formula, symmetry, case, method, remark, result
3C-carborundum, F-43m, "K_Si, charge +1, 2 unpaired electrons", r2SCAN + T-matrix, not checked against measurements; the defect's scattering is probably a little low; a weak resonance can come from the cell's size; leaves out scattering by the defect's spin or reorientation, phonon-scattering resonance frequency f_res 4.6 THz
non-crystalline In–Ga–Zn oxide with [In]:[Ga]:[Zn] = 1:3:6, -, "Ga atom (neighbours O at 1.83, 1.85 and 1.90 Å; H at 1.57 Å; nearest metal Zn at 3.05 Å; 1.57 Å from the defect) at an O vacancy holding two H (charge +2; as one H on metal and a hydroxyl; the missing O was bonded to 1 In, 1 Ga and 1 Zn; nearest metals Ga at 2.1 Å, Zn at 2.5 Å, In at 2.7 Å, Zn at 3.3 Å and Ga at 3.5 Å)", r2SCAN ΔSCF, "not checked against measurements; a learned potential made the glass; without the cell's charged background, about 0.2 eV higher per unit of positive charge", Ga 2p core-level shift (CLS) from the mean Ga binding energy in the pristine film 0.13 eV
α-AlF3(01-12) decorated with a single added AlF3 unit, -, "ligand transfer F* + SiCl2(CH3)2 → Cl* + SiFCl(CH3)2, which hands Cl to the added Al atom (originally bonded to 5 F), 1.92 nm² cell", r2SCAN+rVV10, -, "interatomic Cl-Al distance in the activated complex (bond made by the reaction) 2.23 Å; interatomic Si-F distance in the activated complex (bond made by the reaction) 1.85 Å; r(Si-Cl) at the TS, bond broken 2.53 Å; r(F-Al) at the TS, bond broken 1.84 Å; lower limit of the imaginary vibrational frequency at the transition state 87 1/cm"
cyclo[C(CH2CH3)(SiI)CHCHCHCH]* → EtCp* + SiI* on Si-terminated NiSi2(111), -, -, rev-vdW-DF2, this method missed its lab check, activation energy from the adsorbed reactant 0.68 eV
WI2_ads → WI_ads + I_ads on silicon-terminated tetragonal WSi2(112), -, -, optB88-vdW//rev-vdW-DF2, this method puts whole depositions too far uphill, reaction energy at infinite separation of the adsorbed species -0.12 eV
restructured surface of fluorine-containing amorphous HfO2 following uptake of 0.8 HF per nm², -, 1.20 nm² cell, HSE06//r2SCAN+rVV10, one patch of a glass that a learned potential made, "ΔV_vac relative to the unmodified surface, referenced to the bulk-like potential in the slab interior -0.26 eV"
zinc-blende gallium monoarsenide, -, "La_Ga, neutral, La relaxed off the site, 1e20 defects/cm³", r2SCAN + T-matrix and Boltzmann transport, "this method missed its lab check; rough, as an atom is too loosely held to be harmonic", "thermal conductivity (lattice part, 200 K) 21.4 W/m-K; thermal conductivity (lattice part, 400 K) 13.6 W/m-K; thermal conductivity (lattice part, 600 K) 10.2 W/m-K"
amorphous InGaZnO4 of low density (5.53 g/cm³), -, "O atom (neighbours Ga at 1.85 Å (which has 4 O), Zn at 2.03 Å (3 O), In at 2.07 Å (5 O); 3.57 Å from the defect) at an O vacancy holding one H (charge +1; as H on metal; the missing O was bonded to 3 In and 1 Zn; nearest metals In at 1.8 Å, In at 2.5 Å, In at 2.8 Å, In at 2.9 Å and Zn at 3.0 Å)", DFT (r2SCAN), such values missed their lab check; a learned potential made the glass, ¹⁷O QCC (C_Q) 5.68 MHz; quadrupole asymmetry parameter η 0.39
a single Pt adatom on monolayer WSe2, -, -, HSE06+D3(BJ)//r2SCAN+rVV10, the same calculation in r2SCAN+rVV10 missed its lab check on metal adatoms, adsorption energy relative to the free atom (negative = bound) -2.693 eV
a-Ta2O5 (4.7 OH/nm²), -, "reaction OH* + Hacac → acac* + H2O (Hacac = acetylacetone (enol)), 1.27 nm² cell", r2SCAN+rVV10, one patch of a glass that a learned potential made; the slab has a lower form, H–O separation at the saddle point for the bond that forms 1.25 Å; Ta–O separation at the saddle point for the bond that forms 2.04 Å; d_TS(O–H) of the bond cleaved in the reaction 1.16 Å; d_TS(Ta–O) of the bond cleaved in the reaction 2.05 Å; TS imaginary frequency (lower bound) 351 1/cm; zero-point energy correction to the transition-state energy relative to the separated reactants -0.01 eV
all-amorphous Al2O3-on-SiO2 stack, -, Al atom (bonded to 4 O at 1.70 to 1.85 Å; 4.4 Å from the defect's centre; 1.2 Å into the amorphous Al2O3 from the interface) at interstitial H (charge +1; 0.4 Å into the amorphous Al2O3 from the interface) in a stack, hybrid DFT (HSE06), one small model of the interface, Al IAO charge (ground state) 1.38 e
gaseous P(OEt), -, name: ethoxophosphorus, ωB97X-D3(BJ), -, Hirshfeld atomic charge of P 0.06 e; Hirshfeld charge of the OEt ligand -0.06 e; Hirshfeld atomic spin population of phosphorus 1.72; Hirshfeld spin population of the ethoxide ligand 0.28